First-principles data

BiF5²⁻ ion in water solution, square pyramidal, singlet by B3LYP-D4/C-PCM with 12 explicit outer waters => mean bond length from Bi to F 2.242 Å, number of hydrogen bonds donated to the outer waters 0.00, number of hydrogen bonds accepted from the outer waters 9